Simulation summary

| Formula | Symmetry | Theory | Result |
|---|---|---|---|
| In1 S21 Si3 Y9 | R3 | r2SCAN + SOC | valence spin splitting 10 meV; valence spin splitting coefficient α 0.10 eV Å; conduction spin splitting 0.00 meV |
| B36 C1 Mg3 Si9 | R3m | r2SCAN + SOC | valence spin splitting 0.00 meV; conduction spin splitting 0.00 meV |
| C20H34N4O4S2 | P-1 | r2SCAN + SOC | valence spin splitting 0.00 meV; valence spin splitting coefficient α 0.00 eV Å; conduction spin splitting 0.00 meV; conduction spin splitting coefficient α 0.00 eV Å |
| Br6 Cs1 In1 Na2 | R3 | r2SCAN + SOC | valence spin splitting 13 meV; valence spin splitting coefficient α 0.08 eV Å; conduction spin splitting 0.00 meV |
| Ba3 Bi1 O6 Sr1 | R-3 | r2SCAN + SOC | valence spin splitting 0.00 meV; valence spin splitting coefficient α 0.00 eV Å; conduction spin splitting 0.00 meV; conduction spin splitting coefficient α 0.00 eV Å |
| LiMgF3 | R3c | r2SCAN + SOC | valence spin splitting 0.00 meV; conduction spin splitting 0.00 meV |
| La5 O12 Y3 | I212121 | r2SCAN + SOC | valence spin splitting 0.00 meV; valence spin splitting coefficient α 0.05 eV Å; conduction spin splitting 0.00 meV |
| silver vanadium trioxide | P21/m | r2SCAN + SOC | valence spin splitting 0.00 meV; valence spin splitting coefficient α 0.00 eV Å; conduction spin splitting 0.00 meV; conduction spin splitting coefficient α 0.00 eV Å |
| C6H5FN2O | P21/c | r2SCAN + SOC | valence spin splitting 0.00 meV; valence spin splitting coefficient α 0.00 eV Å; conduction spin splitting 0.00 meV; conduction spin splitting coefficient α 0.00 eV Å |
| Sr2GaO3Cl | P4/nmm | r2SCAN + SOC | valence spin splitting 0.00 meV; valence spin splitting coefficient α 0.00 eV Å; conduction spin splitting 0.00 meV; conduction spin splitting coefficient α 0.00 eV Å |
| As1 Br6 K1 Tl2 | R-3 | r2SCAN + SOC | valence spin splitting 0.00 meV; valence spin splitting coefficient α 0.00 eV Å; conduction spin splitting 0.00 meV; conduction spin splitting coefficient α 0.00 eV Å |
| SbAs3Se6 | P21/m | r2SCAN + SOC | valence spin splitting 0.00 meV; valence spin splitting coefficient α 0.00 eV Å; conduction spin splitting 0.00 meV; conduction spin splitting coefficient α 0.00 eV Å |
| Al(SH)S | Pm | r2SCAN + SOC | valence spin splitting 22 meV; conduction spin splitting 0.00 meV |
| lead(II) telluride | P63/mmc | r2SCAN + SOC | valence spin splitting 0.00 meV; valence spin splitting coefficient α 0.00 eV Å; conduction spin splitting 0.00 meV; conduction spin splitting coefficient α 0.00 eV Å |
| C14H10O6U | C2/m | r2SCAN + SOC | valence spin splitting 0.00 meV; valence spin splitting coefficient α 0.00 eV Å; conduction spin splitting 0.00 meV; conduction spin splitting coefficient α 0.00 eV Å |
| Ga1 Lu1 O6 Zn3 | R3m | r2SCAN + SOC | valence spin splitting 0.00 meV; valence spin splitting coefficient α 0.06 eV Å; conduction spin splitting 0.00 meV |
| C13H14BrNO4 | C2 | r2SCAN + SOC | valence spin splitting 2 meV; conduction spin splitting 0.00 meV |
| CsScP2Se7 | C2 | r2SCAN + SOC | valence spin splitting 24 meV; valence spin splitting coefficient α 0.20 eV Å; conduction spin splitting 8 meV; conduction spin splitting coefficient α 0.29 eV Å |
| Pt1 Sb1 Si1 | P21/c | r2SCAN + SOC | valence spin splitting 0.00 meV; valence spin splitting coefficient α 0.00 eV Å; conduction spin splitting 0.00 meV; conduction spin splitting coefficient α 0.00 eV Å |
| Cd2 Np1 O6 Tl1 | R3 | r2SCAN + SOC | valence spin splitting 57 meV; valence spin splitting coefficient α 0.32 eV Å; conduction spin splitting 21 meV |
| Cs3Mg2H7 | I4/mmm | r2SCAN + SOC | valence spin splitting 0.00 meV; valence spin splitting coefficient α 0.00 eV Å; conduction spin splitting 0.00 meV; conduction spin splitting coefficient α 0.00 eV Å |
| Au1 Ca2 N1 | R-3m | r2SCAN + SOC | valence spin splitting 0.00 meV; valence spin splitting coefficient α 0.00 eV Å; conduction spin splitting 0.00 meV; conduction spin splitting coefficient α 0.00 eV Å |
| B1 La1 O6 W1 | P21 | r2SCAN + SOC | valence spin splitting 0.00 meV; valence spin splitting coefficient α 0.09 eV Å; conduction spin splitting 19 meV |
| C10H12FNO3 | P21 | r2SCAN + SOC | valence spin splitting 0.00 meV; conduction spin splitting 0.00 meV |
| Cl6 K3 Na1 Tl2 | C2/m | r2SCAN + SOC | valence spin splitting 0.00 meV; valence spin splitting coefficient α 0.00 eV Å; conduction spin splitting 0.00 meV; conduction spin splitting coefficient α 0.00 eV Å |
| Ge1 Nb2 O6 | C2/c | r2SCAN + SOC | valence spin splitting 0.00 meV; valence spin splitting coefficient α 0.00 eV Å; conduction spin splitting 0.00 meV; conduction spin splitting coefficient α 0.00 eV Å |
| S4 Sn1 Te1 | C2/m | r2SCAN + SOC | valence spin splitting 0.00 meV; valence spin splitting coefficient α 0.00 eV Å; conduction spin splitting 0.00 meV; conduction spin splitting coefficient α 0.00 eV Å |
| (H3O)C2O2Cl2F·5H2O | P-1 | r2SCAN + SOC | valence spin splitting 0.00 meV; valence spin splitting coefficient α 0.00 eV Å; conduction spin splitting 0.00 meV; conduction spin splitting coefficient α 0.00 eV Å |
| Cu1 In1 La2 S5 | Cmc21 | r2SCAN + SOC | valence spin splitting 0.00 meV; valence spin splitting coefficient α 0.10 eV Å; conduction spin splitting 0.00 meV |
| Ba1 Mo4 O16 Y2 | C2/c | r2SCAN + SOC | valence spin splitting 0.00 meV; valence spin splitting coefficient α 0.00 eV Å; conduction spin splitting 0.00 meV; conduction spin splitting coefficient α 0.00 eV Å |
| Ac2 N2 Se1 | C2/c | r2SCAN + SOC | valence spin splitting 0.00 meV; valence spin splitting coefficient α 0.00 eV Å; conduction spin splitting 0.00 meV; conduction spin splitting coefficient α 0.00 eV Å |
| CdO | I4/m | r2SCAN + SOC | valence spin splitting 0.00 meV; valence spin splitting coefficient α 0.00 eV Å; conduction spin splitting 0.00 meV; conduction spin splitting coefficient α 0.00 eV Å |